First-principles data

compound; space group; case; functional; remark; ΔHf [eV per atom]; expt.
PtSn3S6Se2; P3m1, no. 156; -; vdW-DF-C09; doubtful: it includes the strain energy of another functional's geometry; -0.52; -
GaZn2Pd4Mg; Amm2, no. 38; -; PET-OMat-S (machine-learned potential); -; -0.63; -
LaPdZn2Si; Imm2; -; PET-OMAD-S (machine-learned potential); doubtful: it relaxed to a cell whose proportions differ from the given one's by over 8%; -0.63; -
ZnPb2S3; Immm, no. 71; -; PBEsol; -; -0.49; -
HgKNO3Cl2; P6_3/mmc, no. 194; -; r2SCAN; -; -0.94; -
La4SiGe3; Cm, no. 8; -; LDA; doubtful: it includes the strain energy of another functional's geometry; -0.81; -
Zr2V4TaMoGe4; I4mm; -; N12; -; -0.62; -
Al6NiRu5; Cmmm, no. 65; -; PBEsol; -; -0.67; -
Cu2GeS3 (copper germanium sulfide); Cm, no. 8; Cm order; r2SCAN; -; -0.33; Cu2GeS3 (Cc): formation enthalpy = -213.7 kJ/mol (298 K, EMF)
YAuSTe; R-3m; -; PET-OMAD-S (machine-learned potential); doubtful: it includes the strain energy of another functional's geometry; -1.10; -
In2Ca3O5Se; P4/mmm, no. 123; -; LDA; -; -2.32; -
Cu4BaP2; R-3m, no. 166; -; PBEsol; -; -0.42; -
Pt3Nb4Ti; Cmmm, no. 65; -; r2SCAN; -; -0.59; -
GeSb4S7; P-3m1, no. 164; -; rev-vdW-DF2; -; -0.33; -
InNb3; P4/mmm, no. 123; -; HSE06; -; -0.10; -
TaLu2YO7; Cmcm, no. 63; -; TPSS; doubtful: it includes the strain energy of another functional's geometry; -3.48; -